At the rev-vdW-DF2 level, an ordered monolayer of the carboxylic acid C12H25NO2 (R-COOH → RCOO* + ½ H2, R = 11-aminoundecyl) on bare Au(111) (remark: this kind of calculation missed its lab check; without the herringbone reconstruction) shows a packing density with the lowest energy per molecule (out of 3.92, 4.58 and 5.49) of 5.49 molecules/nm².